{"formula": "SrOs3PtSb12(10-11) surface", "sg": "R-3, rhombohedral", "xc": "r²SCAN", "surface energy [J/m²]": 1.1}
{"formula": "BaSn(BO3)2(10-14) surface", "sg": "R-3, rhombohedral", "xc": "r²SCAN", "ionization potential [eV]": 6.0}
{"formula": "Sr2CdBiAs", "sg": "Cmc2_1, orthorhombic", "xc": "G0W0 with spin-orbit coupling", "calculated band gap [eV]": 0.7}
{"formula": "LiAu2Ge", "sg": "Fm-3m, cubic", "xc": "r²SCAN", "formation energy [eV per atom]": -0.3}
{"formula": "Sc2O", "sg": "Fd-3m, cubic", "xc": "phonons alone in r2SCAN, at 300 K", "mean free path of electrons at 300 K in r2SCAN [nm]": 5.5}
{"formula": "K3H2", "sg": "P-3m1, trigonal", "xc": "r²SCAN", "volume [Å³ per atom]": 31}
{"formula": "MgTa2S4", "sg": "Pnnm, orthorhombic", "xc": "HSE06", "calculated least direct gap [eV]": 1.36, "density [g/cm³]": 6.87, "energy above competing phases [meV/atom]": -19}
{"formula": "Ba4SbNSe", "sg": "I4mm, tetragonal", "case": "temperature: 300", "xc": "Boltzmann equation in PET-MAD, on a structure that the potential relaxed and DFT didn't", "mean lattice thermal conductivity at 300 K by the Boltzmann equation in a learned potential [W/(m K)]": 0.88, "lattice thermal conductivity in its best direction at 300 K by the Boltzmann equation in a learned potential [W/(m K)]": 1.04, "lattice thermal conductivity in its worst direction at 300 K by the Boltzmann equation in a learned potential [W/(m K)]": 0.57, "ratio of the best direction's lattice thermal conductivity to the worst's at 300 K by the Boltzmann equation in a learned potential": 1.83, "mean lattice thermal conductivity with one isotope of each element at 300 K by the Boltzmann equation in a learned potential [W/(m K)]": 0.88, "mean width of the phonons, as a share of their frequency, at 300 K by the Boltzmann equation in a learned potential [%]": 5.90}
{"formula": "Ti2NiSi2", "sg": "C2/m", "xc": "r²SCAN", "density [g/cm³]": 5.06, "energy above competing phases [meV/atom]": 32, "cohesive energy [eV/atom]": 5.48, "states at Fermi level [per eV per atom]": 0.67}
{"formula": "CuZn2Au3Si2Te8", "sg": "P2, monoclinic", "xc": "strained cells' levels (r2SCAN, without spin-orbit coupling)", "holes' deformation potential [eV]": 0.7}
{"formula": "CaMg5Ta2O2N6", "sg": "P1", "xc": "r²SCAN", "density [g/cm³]": 6.21, "energy above competing phases [meV/atom]": 62, "cohesive energy [eV/atom]": 5.51}
{"formula": "Zr3B4S", "sg": "R-3m", "xc": "r²SCAN", "phonon-limited resistivity at 300 K along the best direction in r2SCAN [μΩ cm]": 10.28}
{"formula": "LaInW2O8", "sg": "I-4, tetragonal", "xc": "r²SCAN", "calculated Kane energy of the transition across the least direct gap [eV]": 0.10}
{"formula": "pyrochlore Lu2V2O7", "sg": "Fd-3m", "xc": "r2SCAN+U", "volume [Å³ per atom]": 11}
{"formula": "GaGe2Si4As", "sg": "R3m, rhombohedral", "xc": "Slack's formula on r2SCAN's elastic constants", "lattice thermal conductivity at 300 K by Slack's formula [W/(m K)]": 22.1}
{"formula": "CuAu-ordered copper aluminum diselenide", "xc": "r²SCAN", "electronic permittivity by r2SCAN": 6.90, "experimental value": "CuAlSe2 (chalcopyrite, I-42d): electronic permittivity = 6.3 (from refractive index squared)"}
{"formula": "CaIr4B4", "sg": "P4_2/n, tetragonal", "xc": "GGA-PBEsol", "formation energy [eV per atom]": -0.5}
{"formula": "ordered Sn0.75Ge0.25O2", "sg": "Cmmm, orthorhombic", "xc": "HSE06", "calculated least direct gap [eV]": 2.85, "calculated band gap with spin-orbit coupling [eV]": 2.85}
{"formula": "LiAg3Si2O6", "sg": "C2/m, monoclinic", "xc": "HSE06", "calculated band gap [eV]": 2.5}
{"formula": "Ruddlesden–Popper La2Ag2Ti3O10", "xc": "HSE06", "calculated least direct gap [eV]": 3.73, "calculated band gap with spin-orbit coupling [eV]": 3.32}
{"formula": "Na2ZnSn4Ge", "sg": "Cc, monoclinic", "case": "temperature: 600, bands: hse06, carriers: holes, doping: 19", "xc": "strained cells' stresses (r2SCAN)", "longitudinal modulus, as AMSET was given it [GPa]": 76}
{"formula": "KNaCaSiS4", "sg": "I2_12_12_1, orthorhombic", "xc": "HSE06", "calculated least direct gap [eV]": 3.93, "density [g/cm³]": 2.30, "energy above competing phases [meV/atom]": 27}
{"formula": "Sn5P12S5", "sg": "P2_1, monoclinic", "xc": "HSE06", "calculated least direct gap [eV]": 0.83}
{"formula": "BiScGaO4", "sg": "R-3m", "xc": "r²SCAN", "shear modulus [GPa]": 53, "Young's modulus [GPa]": 143}
{"formula": "LiNbO3-type FeInO3", "sg": "R3c, rhombohedral", "xc": "r2SCAN+U", "largest atomic moment [μB]": 3.93, "magnetisation [T]": 0.00, "lead of parallel spins over the best other order [meV per magnetic atom]": -162}
{"formula": "RbBaYWO6", "sg": "F-43m, cubic", "case": "temperature: 300", "xc": "r²SCAN", "lattice thermal conductivity in its best direction at 300 K by the Boltzmann equation in r2SCAN [W/(m K)]": 3.37, "mean lattice thermal conductivity with one isotope of each element at 300 K by the Boltzmann equation in r2SCAN [W/(m K)]": 3.38, "share of the heat-carrying phonons' scattering that is by four-phonon collisions at 300 K by the Boltzmann equation in r2SCAN [%]": 14.4, "free path beyond which half of the heat is carried at 300 K by the Boltzmann equation in r2SCAN [nm]": 15.5, "lattice thermal conductivity along a at 300 K by the Boltzmann equation in r2SCAN [W/(m K)]": 3.37, "lattice thermal conductivity along b at 300 K by the Boltzmann equation in r2SCAN [W/(m K)]": 3.37}
{"formula": "BaSr2Ta2Si2N8", "sg": "Pca2_1, orthorhombic", "xc": "r²SCAN", "volume [Å³ per atom]": 16}
{"formula": "LaNi5Ge2", "sg": "Immm, orthorhombic", "xc": "isotropic Eliashberg theory in r2SCAN", "superconducting temperature by isotropic Eliashberg theory [K]": 0.0}
{"formula": "Al3CrO6", "sg": "R3", "case": "temperature: 300, grain: 20", "xc": "Boltzmann equation in r2SCAN", "mean width of the phonons, as a share of their frequency, at 300 K by the Boltzmann equation in r2SCAN [%]": 0.71, "share of the lattice thermal conductivity that is tunnelling between modes at 300 K by the Boltzmann equation in r2SCAN [%]": 1.26}
{"formula": "RhBO3", "sg": "Cmcm, orthorhombic", "xc": "r²SCAN", "net magnetic moment [μB per atom]": 0.0}
{"formula": "CaPtHf2O6", "sg": "Cmmm, orthorhombic", "xc": "r²SCAN", "calculated band gap [eV]": 1.4}
{"formula": "BeAl2S4", "sg": "Fd-3m, cubic", "xc": "r2SCAN+rVV10", "net magnetic moment [μB per atom]": 0.0}